[harmonic transition-state theory on r2SCAN+rVV10//rev-vdW-DF2] reaction HI* → H* + I* on Rh(111) precovered with 1.9 (Cp) per nm², 1.57 nm² of surface per periodic cell (remark: the same calculation in rev-vdW-DF2 missed its lab check on clean surfaces' barriers; any barrier to entering the layer is left out; the saddle is mainly another motion than the bond's breaking; the slab's lower magnetic state isn't used): log10 of the reactive sticking coefficient at 300 °C, neglecting site blocking by the layer = 0.0
[harmonic transition-state theory on rev-vdW-DF2] elementary step RuCl2(CO)3* → RuCl(CO)3* + Cl* on Zn-covered Ru(0001) with 15.7 preadsorbed Zn atoms per nm², 1.02 nm² of surface per periodic cell (remark: this method missed its lab check on clean surfaces' barriers; may be too fast, as any rise to the separated fragments isn't counted): log10 of the probability of reaction per surface impingement from the gas at 300 °C = 0.0